| Formula | Theory | Remark | Result |
|---|---|---|---|
| P63/mmc RhTe(10-10) on R-3m NaInSe2(10-14) | r2SCAN+rVV10 with HSE06 band edges | this method failed a lab check: a barrier's change between two metals on one substrate | ΦBn 0.82 eV; ΦBp 0.96 eV |
| Al3Sc(111)/Al-terminated Ti2AlC(0001) | r2SCAN+rVV10 | - | work of separation W_sep 2.30 J/m^2; work of adhesion (capped at twice the metal surface energy) 2.30 J/m^2; contact angle (CA) 58 deg; interface spacing 2.39 Å |
| MgZnO (Mg fraction 0.375)/ZnO heterojunction, (10−10) orientation, at the in-plane lattice constant of ZnO | HSE06+SOC | this method failed a lab check: barrier for holes | ΔEv (Mg0.375Zn0.625O relative to ZnO) -0.368 eV |
| NbB on CdZnTe2(001) | r2SCAN with HSE06 band edges | this method failed its lab check | ΦBn 1.04 eV; ΦBp 0.43 eV |